First-principles data

## Hf3SnC (space group Cmcm)
r2SCAN results
L* value: 73
CIELAB a*: 3
yellowness (b*): 4
colour coordinate C* (CIELAB): 5

## Zr2MoPd (space group P4/mmm, #123)
r2SCAN results
L* value: 79
CIELAB a*: 0.00
yellowness (b*): 0.00
colour coordinate C* (CIELAB): 0.00

## Sc2Ni2Zn3 (space group C2/m, #12)
r2SCAN results
L* value: 80
CIELAB a*: 2
yellowness (b*): 5
colour coordinate C* (CIELAB): 5

## YScPtAu (space group F-43m, #216)
r2SCAN results
L* value: 70
CIELAB a*: 5
yellowness (b*): 23
colour coordinate C* (CIELAB): 24

## NbV (space group Pm-3m)
r2SCAN results
L* value: 80
CIELAB a*: -1
yellowness (b*): 0.00
colour coordinate C* (CIELAB): 1

## Ni5Ga2Al (space group Cmmm)
r2SCAN results
L* value: 81
CIELAB a*: 0.00
yellowness (b*): 11
colour coordinate C* (CIELAB): 11

## Nb2IrB2 (space group Immm)
r2SCAN results
L* value: 79
CIELAB a*: 1
yellowness (b*): 4
colour coordinate C* (CIELAB): 4

## Sr5Ag4Zn (space group P4/mmm, #123)
r2SCAN results
L* value: 72
CIELAB a*: 0.00
yellowness (b*): -8
colour coordinate C* (CIELAB): 8

## MnPd5Ag2 (space group I4/mmm, #139)
r2SCAN results
L* value: 81
CIELAB a*: 3
yellowness (b*): 1
colour coordinate C* (CIELAB): 3

## CaAu6Zn3 (space group P1, #1)
r2SCAN results
L* value: 87
CIELAB a*: 3
yellowness (b*): 11
colour coordinate C* (CIELAB): 12

## Mg3Al2 (space group Cmmm, #65)
r2SCAN results
L* value: 94
CIELAB a*: 0.00
yellowness (b*): -1
colour coordinate C* (CIELAB): 1

## CaLaMg4 (space group Imm2, #44)
r2SCAN results
L* value: 86
CIELAB a*: -1
yellowness (b*): 8
colour coordinate C* (CIELAB): 8

## Nb2MoCr (space group Imma)
r2SCAN results
L* value: 82
CIELAB a*: 0.00
yellowness (b*): 0.00
colour coordinate C* (CIELAB): 0.00

## Sr3Ag4Zn2 (space group C2/m, #12)
r2SCAN results
L* value: 85
CIELAB a*: -2
yellowness (b*): -3
colour coordinate C* (CIELAB): 3

## La3Pd2Au3 (space group Cmcm, #63)
r2SCAN results
L* value: 74
CIELAB a*: 5
yellowness (b*): 5
colour coordinate C* (CIELAB): 7

## PtCuGa2 (space group P-1, #2)
r2SCAN results
L* value: 82
CIELAB a*: 0.00
yellowness (b*): 5
colour coordinate C* (CIELAB): 5

## Re3Ge7 (space group Cmcm, #63)
r2SCAN results
L* value: 74
CIELAB a*: 1
yellowness (b*): -3
colour coordinate C* (CIELAB): 3

## V3AuC (space group Pm-3m)
r2SCAN results
L* value: 79
CIELAB a*: 1
yellowness (b*): 3
colour coordinate C* (CIELAB): 3

## SrPd3Al5 (space group Cmcm, #63)
r2SCAN results
L* value: 81
CIELAB a*: 6
yellowness (b*): 18
colour coordinate C* (CIELAB): 19

## Ta2Mn3Al (space group P63/mmc)
r2SCAN results
L* value: 80
CIELAB a*: 2
yellowness (b*): 3
colour coordinate C* (CIELAB): 3

## Sc4GeSe3 (space group Cmmm, #65)
r2SCAN results
L* value: 67
CIELAB a*: -6
yellowness (b*): 8
colour coordinate C* (CIELAB): 10

## BaLa3Ag4 (space group P4/mmm, #123)
r2SCAN results
L* value: 77
CIELAB a*: -2
yellowness (b*): 10
colour coordinate C* (CIELAB): 11

## Ir2Te2BrCl (space group Pmm2, #25)
r2SCAN+rVV10 results
L* value: 68
CIELAB a*: 2
yellowness (b*): 8
colour coordinate C* (CIELAB): 8

## Cu2AuZn3 (space group Cmmm, #65)
r2SCAN results
L* value: 86
CIELAB a*: 1
yellowness (b*): 7
colour coordinate C* (CIELAB): 7